* Sr₂La₂Sb₃ (space group #43): PBEsol, at 300 K with vibrations PBEsol volume at 300 K including vibrational effects 33.21 Å³ per atom
* LiLaI₂ (space group #166): PBEsol, at 300 K with vibrations PBEsol volume at 300 K including vibrational effects 28.98 Å³ per atom